Simulation summary

Task: estimate the TASK result for near-interface oxygen vacancy in a-Al$_{2}$O$_{3}$/a-SiO$_{2}$ (4.4 Å from interface 1 in a-Al$_{2}$O$_{3}$, coordinated by 3 Al) (remark: one site in one model; shallow levels aren't counted; a lower structure may be missing).
Answer: lowest-formation-energy charge state with the Fermi level at the valence band edge of amorphous Al$_{2}$O$_{3}$ 2 e and stable charge state with the Fermi level at the conduction band minimum of a-Al$_{2}$O$_{3}$ -2 e